When a EuGa$_{4}$(100) slab (I4/mmm, no. 139) (t$_{film}$ = 4.3 Å) is calculated with HISS, the work function is 4.22 eV.
When the point defect In$_{Ti}$ in B11 AuTi (P4/nmm, no. 129) (sublattice concentration 1/16) is calculated with r2SCAN+rVV10, the substitution energy is 0.88 eV.
We ran HSE06 hybrid DFT on the (10-10) surface of MnCoGe (P63/mmc) (13.9 Å film) (remark: doubtful) and found that its work function is 4.72 eV.
When AlCTi$_{2}$ (R3m, no. 160) is calculated with HSE06 hybrid DFT, the theoretical band gap is 0.00 eV. As measured, AlCTi2 (MAX phase) has a band gap of 0 eV (metallic, no gap).
When Al substituting for Hg (site 2 of 4) in MgCd2Hg4Te7 (P1) (1 in 8) is calculated with r2SCAN-L, the theoretical widest gap near the Fermi level is 0.383 eV and the theoretical gap between filled and empty levels is 0.000 eV.
When a (0001) slab of ordered GaP$_{0.5}$As$_{0.5}$ (thickness of about 13 Å, with substitution of the outermost Ga by In) is calculated with DFT (PBEsol), the work function is 4.65 eV.
We ran r2SCAN+SOC on a NSnY$_{2}$(11-20) slab (P6$_{3}$/mmc, no. 194) (t$_{film}$ = 8.7 Å) and found that its theoretical band gap is 0.00 eV.
We ran WC on a Ca$_{3}$Ge$_{2}$In$_{3}$Rh(10-10) slab (P-62m, no. 189) (t$_{film}$ = 12.7 Å) (remark: doubtful: it includes the strain energy of another functional's geometry) and found that its surface energy is 1.00 J/m2.
We ran HSE06 hybrid DFT on the point defect Ni$_{Al}$ in zinc-blende AlP (F-43m, no. 216) (sublattice concentration 1/27) and found that its net spin moment of the cell is 3 μB and its largest spin moment on one atom is 1.379 μB.
We ran HSE06 hybrid DFT on a Ta$_{4}$W$_{3}$(010) slab (Cm, no. 8) (t$_{film}$ = 8.0 Å) and found that its theoretical band gap is 0.00 eV.
When W8Ru6CoNi (Cmmm) is calculated with r2SCAN meta-GGA, the density of states within about 0.4 eV of the Fermi level is 0.779 states/eV per atom and the energy of mixing from W4Ru3Co and W4Ru3Ni in the I4/mmm structure is 0.769 meV/atom.
We ran HSE06 hybrid DFT on a BaIS(010) slab (C2/m, no. 12) (t$_{film}$ = 12.7 Å) and found that its theoretical band gap is 2.67 eV.